Relaxed structures from a DFT study of SiH2CH3 adsorbed on Si-terminated IrSi(011) (axes b < a < c) precovered with 4.4 PF3 per nm²

They can include metastable forms and reference structures, such as a clean host or a free molecule. Learned potentials proposed many of the starting structures, and made any amorphous part.

A slab (CF21H5Ir48P7Si49), relaxed in rev-vdW-DF2 with the first 48 atoms held:
131
Lattice="13.176 0 0 -5.5698 11.9409 0 0 0 25" pbc="T T F"
Si 6.923 2.416 6
Si -0.296 2.818 6
Si 2.237 5.401 6
Si 8.194 5.803 6
Si -2.449 8.386 6
Si 3.507 8.788 6
Si 6.04 11.371 6
Si -1.179 11.774 6
Ir 0.398 0.6 6.788
Ir 4.62 2.107 6.788
Ir 8.888 3.585 6.788
Ir -0.066 5.092 6.788
Ir 4.201 6.571 6.788
Ir 8.423 8.078 6.788
Ir -0.485 9.556 6.788
Ir 3.737 11.063 6.788
Ir 6.696 0.194 7.05
Ir 10.963 1.672 7.05
Ir 2.009 3.179 7.05
Ir 6.277 4.657 7.05
Ir -2.677 6.164 7.05
Ir 1.59 7.643 7.05
Ir 5.812 9.15 7.05
Ir -3.096 10.628 7.05
Si 2.703 0.961 7.837
Si 8.66 1.364 7.837
Si 11.193 3.947 7.837
Si 3.973 4.349 7.837
Si 6.506 6.932 7.837
Si -0.713 7.334 7.837
Si 1.82 9.917 7.837
Si 7.777 10.319 7.837
Si 12.434 0.724 8.916
Si 5.215 1.126 8.916
Si 7.747 3.709 8.916
Si 0.528 4.111 8.916
Si 3.061 6.694 8.916
Si 9.018 7.096 8.916
Si -1.625 9.68 8.916
Si 4.331 10.082 8.916
Ir 10.131 0.415 9.704
Ir 1.222 1.894 9.704
Ir 5.444 3.401 9.704
Ir 9.712 4.879 9.704
Ir 0.758 6.386 9.704
Ir 5.025 7.864 9.704
Ir -3.929 9.371 9.704
Ir 0.339 10.849 9.704
Ir 7.532 1.492 9.899
Ir -1.383 2.98 9.898
Ir 2.849 4.479 9.899
Ir -1.838 7.47 9.898
Ir 2.418 8.95 9.897
Ir 6.646 10.479 9.903
Ir -2.274 11.931 9.904
Ir 7.13 6.011 9.965
Si 9.474 2.644 10.747
Si 7.306 8.298 10.658
Si 3.543 2.234 10.761
Si -1.109 5.216 10.752
Si 4.76 5.663 10.773
Si 0.079 8.65 10.77
Si 2.676 11.191 10.766
Si -4.582 11.621 10.783
Si 0.058 2.104 11.85
Si 6.14 2.412 11.846
Si 8.541 4.96 11.823
Si 1.464 5.421 11.85
Si -3.219 8.419 11.835
Si 3.854 8.08 11.855
Si -0.845 11.086 11.854
Si 5.268 11.375 11.868
Ir 6.868 0.236 12.497
Ir 10.951 1.821 12.491
Ir 2.164 3.215 12.499
Ir 6.22 4.769 12.495
Ir -2.501 6.178 12.45
Ir 1.554 7.825 12.49
Ir 5.974 9.166 12.515
Ir -3.113 10.777 12.545
Ir 7.962 7.101 12.704
Ir 4.188 1.268 13.193
Ir 8.328 2.832 13.177
Ir -0.478 4.264 13.201
Ir 3.613 5.826 13.167
Ir 3.315 10.225 13.192
Ir 7.441 11.756 13.173
Si 4.394 3.593 13.325
Si 10.37 3.994 13.305
Si -0.295 6.598 13.326
Ir -1.071 8.821 13.259
Si 0.955 9.995 13.321
Si 9.102 0.612 13.374
Si 1.843 1.024 13.362
Si 5.664 6.986 13.354
Si 8.219 9.486 13.422
Si 8.442 7.348 14.968
H 8.552 9.058 14.984
P 4.428 0.9 15.35
P 7.839 3.151 15.291
P 3.116 5.73 15.317
P 3.424 9.783 15.347
P 6.977 11.698 15.323
P -0.411 3.786 15.356
H 9.797 7.013 15.465
P -1.397 8.816 15.453
F 6.397 3.42 15.89
F 8.529 4.43 15.945
F 5.819 0.517 15.993
F 11.546 0.747 16.027
F 0.473 2.639 15.987
F 2.567 4.396 15.96
F 2.107 6.725 16.008
F 4.329 8.656 15.992
F 6.452 10.367 16.009
F 11.403 3.424 16.091
F 2.109 9.416 16.139
F -2.047 11.799 16.11
H 6.348 7.853 16.237
F 4.096 2.119 16.298
F -0.007 4.94 16.348
F 4.32 5.917 16.327
F -1.127 7.478 16.265
F -2.692 9.266 16.253
F -0.398 9.717 16.275
F 3.846 10.976 16.29
F -4.971 11.899 16.298
F 8.318 2.113 16.382
C 7.244 7.246 16.398
H 6.938 6.205 16.566
H 7.758 7.609 17.302

A slab (CF21H5Ir48P7Si49), relaxed in rev-vdW-DF2 with the first 48 atoms held:
131
Lattice="13.176 0 0 -5.5698 11.9409 0 0 0 25" pbc="T T F"
Si 6.923 2.416 6
Si -0.296 2.818 6
Si 2.237 5.401 6
Si 8.194 5.803 6
Si -2.449 8.386 6
Si 3.507 8.788 6
Si 6.04 11.371 6
Si -1.179 11.774 6
Ir 0.398 0.6 6.788
Ir 4.62 2.107 6.788
Ir 8.888 3.585 6.788
Ir -0.066 5.092 6.788
Ir 4.201 6.571 6.788
Ir 8.423 8.078 6.788
Ir -0.485 9.556 6.788
Ir 3.737 11.063 6.788
Ir 6.696 0.194 7.05
Ir 10.963 1.672 7.05
Ir 2.009 3.179 7.05
Ir 6.277 4.657 7.05
Ir -2.677 6.164 7.05
Ir 1.59 7.643 7.05
Ir 5.812 9.15 7.05
Ir -3.096 10.628 7.05
Si 2.703 0.961 7.837
Si 8.66 1.364 7.837
Si 11.193 3.947 7.837
Si 3.973 4.349 7.837
Si 6.506 6.932 7.837
Si -0.713 7.334 7.837
Si 1.82 9.917 7.837
Si 7.777 10.319 7.837
Si 12.434 0.724 8.916
Si 5.215 1.126 8.916
Si 7.747 3.709 8.916
Si 0.528 4.111 8.916
Si 3.061 6.694 8.916
Si 9.018 7.096 8.916
Si -1.625 9.68 8.916
Si 4.331 10.082 8.916
Ir 10.131 0.415 9.704
Ir 1.222 1.894 9.704
Ir 5.444 3.401 9.704
Ir 9.712 4.879 9.704
Ir 0.758 6.386 9.704
Ir 5.025 7.864 9.704
Ir -3.929 9.371 9.704
Ir 0.339 10.849 9.704
Ir 7.537 1.496 9.897
Ir -1.386 2.977 9.896
Ir 2.846 4.51 9.889
Ir 7.096 5.96 9.908
Ir -1.842 7.466 9.899
Ir 2.418 8.948 9.892
Ir 6.655 10.448 9.906
Ir 3.322 0.023 9.958
Si 3.511 2.309 10.632
Si 0.095 8.624 10.749
Si 9.46 2.678 10.752
Si -1.134 5.219 10.752
Si 4.778 5.662 10.773
Si 7.347 8.208 10.775
Si 2.694 11.178 10.752
Si -4.609 11.625 10.802
Si 6.153 2.415 11.82
Si 8.512 5.109 11.846
Si 1.456 5.399 11.847
Si 3.854 8.101 11.842
Si -0.838 10.921 11.84
Si 0.043 2.066 11.87
Si -3.239 8.394 11.853
Si 5.284 11.387 11.851
Ir 6.862 0.184 12.442
Ir 2.136 3.188 12.419
Ir 10.919 1.847 12.488
Ir 6.228 4.783 12.529
Ir -2.526 6.199 12.472
Ir 1.568 7.797 12.472
Ir 5.971 9.193 12.532
Ir -3.15 10.734 12.537
Ir 4.155 1.138 12.699
Ir 8.281 2.817 13.187
Ir -0.52 4.237 13.184
Ir 3.619 5.797 13.172
Ir 7.97 7.218 13.194
Ir -1.058 8.772 13.213
Ir 3.307 10.223 13.217
Ir 7.443 11.811 13.188
Si 9.085 0.605 13.307
Si 4.348 3.518 13.272
Si 10.301 4.024 13.341
Si -0.276 6.559 13.322
Si 5.62 6.995 13.329
Si 8.209 9.551 13.356
Si 0.969 9.963 13.359
Si 1.888 1.045 13.509
Si 3.957 1.231 15.045
H 2.283 1.254 15.144
P 7.636 2.672 15.281
P -0.417 3.773 15.334
P 3.059 5.868 15.305
P 8.044 6.685 15.339
P -1.645 8.672 15.325
P 6.945 11.681 15.341
P 3.353 9.883 15.396
H 4.023 2.658 15.532
F 6.849 1.382 15.774
F 1.614 6.264 15.825
F 11.104 0.104 15.948
F 8.905 5.495 15.932
F -2.777 9.592 15.936
F 11.76 2.734 15.986
F 0.902 3.277 16.045
F 6.666 3.711 15.97
F -2.117 7.311 15.97
F 6.679 6.335 16.068
F 2.278 8.951 16.091
F 7.141 10.295 16.089
F 3.891 6.867 16.197
F 4.619 9.401 16.194
F 3.253 4.625 16.264
F -0.742 4.958 16.324
F 3.03 11.161 16.275
H -0.387 11.344 16.251
F 0.217 0.575 16.36
F 8.751 2.656 16.394
F 8.475 7.792 16.371
F -0.527 8.989 16.396
C 4.417 0.145 16.499
H -2.045 11.58 16.885
H 4.813 0.807 17.281

A slab (CF21H5Ir48P7Si49), relaxed in rev-vdW-DF2 with the first 48 atoms held:
131
Lattice="13.176 0 0 -5.5698 11.9409 0 0 0 25" pbc="T T F"
Si 6.923 2.416 6
Si -0.296 2.818 6
Si 2.237 5.401 6
Si 8.194 5.803 6
Si -2.449 8.386 6
Si 3.507 8.788 6
Si 6.04 11.371 6
Si -1.179 11.774 6
Ir 0.398 0.6 6.788
Ir 4.62 2.107 6.788
Ir 8.888 3.585 6.788
Ir -0.066 5.092 6.788
Ir 4.201 6.571 6.788
Ir 8.423 8.078 6.788
Ir -0.485 9.556 6.788
Ir 3.737 11.063 6.788
Ir 6.696 0.194 7.05
Ir 10.963 1.672 7.05
Ir 2.009 3.179 7.05
Ir 6.277 4.657 7.05
Ir -2.677 6.164 7.05
Ir 1.59 7.643 7.05
Ir 5.812 9.15 7.05
Ir -3.096 10.628 7.05
Si 2.703 0.961 7.837
Si 8.66 1.364 7.837
Si 11.193 3.947 7.837
Si 3.973 4.349 7.837
Si 6.506 6.932 7.837
Si -0.713 7.334 7.837
Si 1.82 9.917 7.837
Si 7.777 10.319 7.837
Si 12.434 0.724 8.916
Si 5.215 1.126 8.916
Si 7.747 3.709 8.916
Si 0.528 4.111 8.916
Si 3.061 6.694 8.916
Si 9.018 7.096 8.916
Si -1.625 9.68 8.916
Si 4.331 10.082 8.916
Ir 10.131 0.415 9.704
Ir 1.222 1.894 9.704
Ir 5.444 3.401 9.704
Ir 9.712 4.879 9.704
Ir 0.758 6.386 9.704
Ir 5.025 7.864 9.704
Ir -3.929 9.371 9.704
Ir 0.339 10.849 9.704
Ir 7.538 1.5 9.902
Ir -1.389 2.976 9.898
Ir 2.846 4.514 9.885
Ir 7.092 5.958 9.915
Ir -1.841 7.467 9.894
Ir 2.418 8.948 9.896
Ir 6.652 10.448 9.903
Ir 3.323 0.018 9.955
Si 3.515 2.315 10.612
Si 2.692 11.182 10.748
Si 9.457 2.677 10.76
Si -1.129 5.219 10.752
Si 4.781 5.652 10.788
Si 7.344 8.208 10.766
Si 0.096 8.617 10.755
Si -4.615 11.626 10.803
Si 6.132 2.428 11.832
Si 8.491 5.105 11.849
Si 3.855 8.082 11.841
Si -0.837 10.904 11.834
Si 0.031 2.074 11.864
Si 1.442 5.405 11.851
Si -3.233 8.398 11.851
Si 5.301 11.388 11.851
Ir 6.859 0.189 12.449
Ir 2.132 3.188 12.384
Ir 10.92 1.844 12.496
Ir -2.529 6.205 12.453
Ir 1.56 7.795 12.486
Ir 5.978 9.187 12.521
Ir -3.155 10.735 12.529
Ir 4.15 1.128 12.645
Ir 6.217 4.77 12.571
Ir 8.28 2.819 13.213
Ir -0.525 4.247 13.191
Ir 3.612 5.799 13.168
Ir 7.969 7.209 13.195
Ir -1.058 8.791 13.234
Ir 3.315 10.213 13.183
Ir 7.448 11.812 13.216
Si 9.086 0.598 13.29
Si 10.297 4.024 13.312
Si -0.295 6.571 13.347
Si 4.314 3.512 13.371
Si 5.623 6.992 13.358
Si 8.204 9.549 13.356
Si 0.977 9.966 13.358
Si 1.878 1.065 13.457
Si 3.975 1.377 14.95
H 4.082 2.968 15.116
H 2.378 1.451 15.151
P 7.721 2.598 15.33
P 3.046 5.77 15.298
P 8.222 6.611 15.298
P 3.496 9.771 15.333
P -0.499 3.807 15.353
P -1.615 8.888 15.354
P 7.045 11.679 15.388
F 9.426 5.722 15.801
F 6.333 3.093 15.928
F 2.051 6.814 15.939
F 4.382 8.609 15.938
F -2.843 9.733 15.9
F 7.658 1.14 15.973
F 2.414 4.479 15.97
F 7.079 5.809 16.042
F 6.599 10.307 16.046
F 11.612 0.686 16.148
F 0.418 2.73 16.063
F 11.323 3.389 16.062
F -1.885 7.582 16.201
F 2.183 9.481 16.172
F -0.19 5.024 16.313
F 4.223 5.929 16.339
F -0.534 9.509 16.329
F 4.009 10.936 16.263
F -4.886 11.906 16.345
H 5.52 0.077 16.428
F 8.633 3.23 16.444
F 8.358 7.769 16.361
C 4.569 0.61 16.547
H -1.775 11.848 16.888
H 4.684 1.401 17.302

A slab (CF21H5Ir48P7Si49), relaxed in rev-vdW-DF2 with the first 48 atoms held:
131
Lattice="13.176 0 0 -5.5698 11.9409 0 0 0 25" pbc="T T F"
Si 6.923 2.416 6
Si -0.296 2.818 6
Si 2.237 5.401 6
Si 8.194 5.803 6
Si -2.449 8.386 6
Si 3.507 8.788 6
Si 6.04 11.371 6
Si -1.179 11.774 6
Ir 0.398 0.6 6.788
Ir 4.62 2.107 6.788
Ir 8.888 3.585 6.788
Ir -0.066 5.092 6.788
Ir 4.201 6.571 6.788
Ir 8.423 8.078 6.788
Ir -0.485 9.556 6.788
Ir 3.737 11.063 6.788
Ir 6.696 0.194 7.05
Ir 10.963 1.672 7.05
Ir 2.009 3.179 7.05
Ir 6.277 4.657 7.05
Ir -2.677 6.164 7.05
Ir 1.59 7.643 7.05
Ir 5.812 9.15 7.05
Ir -3.096 10.628 7.05
Si 2.703 0.961 7.837
Si 8.66 1.364 7.837
Si 11.193 3.947 7.837
Si 3.973 4.349 7.837
Si 6.506 6.932 7.837
Si -0.713 7.334 7.837
Si 1.82 9.917 7.837
Si 7.777 10.319 7.837
Si 12.434 0.724 8.916
Si 5.215 1.126 8.916
Si 7.747 3.709 8.916
Si 0.528 4.111 8.916
Si 3.061 6.694 8.916
Si 9.018 7.096 8.916
Si -1.625 9.68 8.916
Si 4.331 10.082 8.916
Ir 10.131 0.415 9.704
Ir 1.222 1.894 9.704
Ir 5.444 3.401 9.704
Ir 9.712 4.879 9.704
Ir 0.758 6.386 9.704
Ir 5.025 7.864 9.704
Ir -3.929 9.371 9.704
Ir 0.339 10.849 9.704
Ir 7.532 1.524 9.887
Ir 11.782 2.974 9.904
Ir 2.844 4.482 9.897
Ir 7.104 5.963 9.892
Ir -1.834 7.465 9.903
Ir 6.654 10.452 9.899
Ir -2.271 11.931 9.899
Ir 2.438 8.979 9.959
Si 2.629 11.264 10.633
Si 4.778 5.642 10.749
Si 7.38 8.194 10.748
Si 3.554 2.233 10.753
Si 9.463 2.678 10.77
Si -1.139 5.221 10.769
Si 0.08 8.639 10.806
Si -4.598 11.63 10.756
Si 0.016 2.126 11.841
Si 6.137 2.413 11.847
Si 8.536 5.105 11.838
Si 3.844 7.944 11.845
Si -3.203 8.404 11.85
Si 5.273 11.37 11.822
Si 1.448 5.416 11.854
Si -0.845 11.021 11.871
Ir 6.817 0.205 12.411
Ir 5.975 9.136 12.442
Ir 10.914 1.805 12.519
Ir 2.152 3.215 12.463
Ir 6.246 4.809 12.467
Ir -2.518 6.205 12.51
Ir 1.537 7.757 12.548
Ir -3.141 10.798 12.499
Ir 3.27 10.107 12.716
Ir 4.157 1.254 13.188
Ir 8.301 2.811 13.176
Ir -0.525 4.233 13.193
Ir 3.623 5.786 13.221
Ir 7.99 7.226 13.194
Ir -1.047 8.82 13.198
Ir 7.392 11.762 13.195
Si 9.036 0.54 13.259
Si 1.797 1.039 13.324
Si 4.403 3.573 13.318
Si 10.302 4.013 13.336
Si 8.203 9.551 13.312
Si -0.282 6.565 13.36
Si 5.648 6.977 13.361
Si 0.997 10.011 13.514
Si 3.048 10.21 15.062
H 1.38 10.234 15.152
P 7.678 2.757 15.289
P -0.44 3.681 15.331
P 3.031 5.654 15.33
P 8.113 6.782 15.348
P 6.737 11.58 15.286
P 4.157 0.811 15.352
P -1.512 8.677 15.357
H 3.116 11.629 15.58
F 6.059 10.222 15.774
F 11.239 0.6 15.947
F 7.035 1.447 15.902
F 0.451 2.51 15.915
F 6.636 3.783 15.886
F 2.567 4.274 15.949
F 1.89 6.557 15.949
F 2.781 0.428 16.041
F 8.991 5.635 15.987
F -2.01 7.308 15.983
F 11.39 3.277 16.057
F 6.775 6.471 16.141
F -2.528 9.633 16.087
F -0.534 11.649 16.067
H 4.249 8.326 16.197
F 4.479 2.014 16.323
F 8.563 7.965 16.292
F 8.786 2.926 16.393
F -0.046 4.8 16.368
F 4.133 5.958 16.419
F -0.3 8.867 16.362
F -5.362 11.655 16.428
C 3.517 9.089 16.484
H 2.62 8.601 16.887
H 3.96 9.719 17.267

A slab (CF21H5Ir48P7Si49), relaxed in rev-vdW-DF2 with the first 48 atoms held:
131
Lattice="13.176 0 0 -5.5698 11.9409 0 0 0 25" pbc="T T F"
Si 6.923 2.416 6
Si -0.296 2.818 6
Si 2.237 5.401 6
Si 8.194 5.803 6
Si -2.449 8.386 6
Si 3.507 8.788 6
Si 6.04 11.371 6
Si -1.179 11.774 6
Ir 0.398 0.6 6.788
Ir 4.62 2.107 6.788
Ir 8.888 3.585 6.788
Ir -0.066 5.092 6.788
Ir 4.201 6.571 6.788
Ir 8.423 8.078 6.788
Ir -0.485 9.556 6.788
Ir 3.737 11.063 6.788
Ir 6.696 0.194 7.05
Ir 10.963 1.672 7.05
Ir 2.009 3.179 7.05
Ir 6.277 4.657 7.05
Ir -2.677 6.164 7.05
Ir 1.59 7.643 7.05
Ir 5.812 9.15 7.05
Ir -3.096 10.628 7.05
Si 2.703 0.961 7.837
Si 8.66 1.364 7.837
Si 11.193 3.947 7.837
Si 3.973 4.349 7.837
Si 6.506 6.932 7.837
Si -0.713 7.334 7.837
Si 1.82 9.917 7.837
Si 7.777 10.319 7.837
Si 12.434 0.724 8.916
Si 5.215 1.126 8.916
Si 7.747 3.709 8.916
Si 0.528 4.111 8.916
Si 3.061 6.694 8.916
Si 9.018 7.096 8.916
Si -1.625 9.68 8.916
Si 4.331 10.082 8.916
Ir 10.131 0.415 9.704
Ir 1.222 1.894 9.704
Ir 5.444 3.401 9.704
Ir 9.712 4.879 9.704
Ir 0.758 6.386 9.704
Ir 5.025 7.864 9.704
Ir -3.929 9.371 9.704
Ir 0.339 10.849 9.704
Ir 7.532 1.492 9.899
Ir -1.384 2.982 9.898
Ir 2.849 4.478 9.9
Ir -1.838 7.466 9.897
Ir 2.419 8.951 9.894
Ir 6.646 10.476 9.898
Ir -2.274 11.932 9.907
Ir 7.126 6.008 9.957
Si 7.309 8.287 10.651
Si 3.547 2.235 10.764
Si 9.466 2.655 10.76
Si -1.113 5.216 10.754
Si 4.763 5.66 10.774
Si 0.083 8.649 10.767
Si 2.675 11.193 10.763
Si -4.586 11.626 10.786
Si 0.057 2.114 11.846
Si 8.552 4.985 11.842
Si 1.472 5.42 11.849
Si -3.173 8.411 11.827
Si 6.158 2.417 11.851
Si 3.854 8.074 11.854
Si -0.836 11.083 11.854
Si 5.269 11.386 11.863
Ir 6.876 0.243 12.499
Ir 10.951 1.83 12.483
Ir 2.169 3.22 12.507
Ir 6.231 4.767 12.493
Ir -2.487 6.192 12.461
Ir 1.562 7.819 12.477
Ir 5.962 9.177 12.497
Ir -3.107 10.763 12.556
Ir 7.963 7.123 12.755
Ir 4.187 1.259 13.182
Ir 8.336 2.837 13.223
Ir -0.489 4.255 13.21
Ir 3.627 5.824 13.176
Ir 3.31 10.225 13.187
Ir 7.448 11.761 13.172
Si 1.84 1.029 13.347
Si 4.409 3.585 13.328
Si 10.362 4.007 13.344
Si -0.276 6.587 13.338
Ir -1.052 8.806 13.262
Si 8.217 9.478 13.27
Si 0.96 9.996 13.33
Si 9.108 0.614 13.364
Si 5.67 6.987 13.359
Si 8.525 7.029 15.095
P 4.38 0.813 15.332
P -0.38 3.72 15.346
P 3.122 5.701 15.325
P 3.407 9.751 15.336
P 6.979 11.636 15.33
P 7.864 2.915 15.372
H 9.447 5.896 15.427
H 9.236 8.313 15.413
P -1.371 8.738 15.457
F 11.787 2.659 15.943
F 1.696 6.034 15.923
F -0.221 11.655 15.919
F 11.132 0.012 15.957
F 0.932 3.173 16.025
F 6.729 3.839 15.963
F 2.469 8.65 15.958
F 3.337 4.324 16.081
F 4.732 9.312 16.066
F 7.237 10.261 16.08
F 3.083 0.429 16.151
F 7.517 1.603 16.176
F -1.738 7.402 16.22
H 6.469 7.868 16.248
F -2.316 9.725 16.244
F 0.242 0.565 16.315
F 4.822 1.993 16.275
F 9.024 3.411 16.325
H 6.498 6.083 16.25
F 3.984 6.557 16.331
C 7.113 6.986 16.332
F -0.069 9.029 16.302
F 3.003 10.916 16.32
F -0.698 4.861 16.383
H 7.564 6.994 17.339

A slab (F21Ir48P7Si48), relaxed in rev-vdW-DF2 with the first 48 atoms held:
124
Lattice="13.176 0 0 -5.5698 11.9409 0 0 0 25" pbc="T T F"
Si 6.923 2.416 6
Si -0.296 2.818 6
Si 2.237 5.401 6
Si 8.194 5.803 6
Si -2.449 8.386 6
Si 3.507 8.788 6
Si 6.04 11.371 6
Si -1.179 11.774 6
Ir 0.398 0.6 6.788
Ir 4.62 2.107 6.788
Ir 8.888 3.585 6.788
Ir -0.066 5.092 6.788
Ir 4.201 6.571 6.788
Ir 8.423 8.078 6.788
Ir -0.485 9.556 6.788
Ir 3.737 11.063 6.788
Ir 6.696 0.194 7.05
Ir 10.963 1.672 7.05
Ir 2.009 3.179 7.05
Ir 6.277 4.657 7.05
Ir -2.677 6.164 7.05
Ir 1.59 7.643 7.05
Ir 5.812 9.15 7.05
Ir -3.096 10.628 7.05
Si 2.703 0.961 7.837
Si 8.66 1.364 7.837
Si 11.193 3.947 7.837
Si 3.973 4.349 7.837
Si 6.506 6.932 7.837
Si -0.713 7.334 7.837
Si 1.82 9.917 7.837
Si 7.777 10.319 7.837
Si 12.434 0.724 8.916
Si 5.215 1.126 8.916
Si 7.747 3.709 8.916
Si 0.528 4.111 8.916
Si 3.061 6.694 8.916
Si 9.018 7.096 8.916
Si -1.625 9.68 8.916
Si 4.331 10.082 8.916
Ir 10.131 0.415 9.704
Ir 1.222 1.894 9.704
Ir 5.444 3.401 9.704
Ir 9.712 4.879 9.704
Ir 0.758 6.386 9.704
Ir 5.025 7.864 9.704
Ir -3.929 9.371 9.704
Ir 0.339 10.849 9.704
Ir 7.536 1.495 9.904
Ir -1.384 2.979 9.904
Ir 2.847 4.482 9.897
Ir 7.104 5.972 9.895
Ir -1.832 7.475 9.907
Ir 2.423 8.957 9.903
Ir 6.649 10.463 9.91
Ir -2.272 11.936 9.899
Si 7.317 8.248 10.707
Si 3.548 2.24 10.763
Si 9.478 2.655 10.762
Si -1.116 5.219 10.757
Si 4.759 5.679 10.765
Si 0.099 8.65 10.771
Si 2.675 11.2 10.782
Si -4.592 11.633 10.783
Si 6.173 2.442 11.843
Si 8.572 5.079 11.827
Si 1.495 5.451 11.849
Si -3.17 8.455 11.83
Si -0.823 11.113 11.846
Si 0.064 2.128 11.861
Si 3.882 8.113 11.871
Si 5.263 11.429 11.881
Ir 6.865 0.261 12.521
Ir 10.949 1.864 12.541
Ir 2.188 3.245 12.502
Ir 6.258 4.839 12.468
Ir -2.493 6.218 12.477
Ir 1.576 7.852 12.515
Ir -3.09 10.829 12.527
Ir 5.959 9.235 12.564
Ir 8.014 7.272 12.746
Ir 4.212 1.302 13.204
Ir 8.331 2.888 13.191
Ir -0.475 4.282 13.185
Ir 3.651 5.859 13.168
Ir -1.079 8.797 13.236
Ir 3.303 10.267 13.196
Ir 7.455 11.805 13.19
Si 4.423 3.629 13.317
Si 10.356 4.058 13.343
Si -0.248 6.602 13.328
Si 8.248 9.542 13.32
Si 9.089 0.661 13.413
Si 1.867 1.063 13.377
Si 5.72 7.02 13.373
Si 0.933 10.019 13.371
P 7.708 3.407 15.238
P 4.53 0.795 15.323
P -0.361 3.818 15.342
P 3.22 5.762 15.338
P -1.848 8.527 15.299
P 3.404 9.82 15.357
P 7.038 11.688 15.357
F 8.102 4.848 15.745
F 6.222 3.408 15.795
F -2.175 7.068 15.823
F -3.184 9.193 15.825
F 5.974 0.566 15.927
F 0.54 2.687 15.973
F 2.716 4.417 16
F 4.302 8.694 16
F 6.543 10.338 16.017
F -1.728 11.474 15.972
F 11.615 0.722 16.093
F 11.472 3.463 16.108
F 2.214 6.74 16.055
F 2.062 9.485 16.132
F 0.065 4.997 16.297
F 4.457 5.976 16.298
F 3.843 11.011 16.296
F -4.888 11.895 16.302
F 4.024 1.845 16.383
F 8.353 2.588 16.423
F -0.9 8.945 16.482
